Computed values

r²SCAN gives Cu2CdTiS2Se2 [C2, no. 5] an average of the 4 shortest interatomic distances from the Ti site of 2.354 angstrom.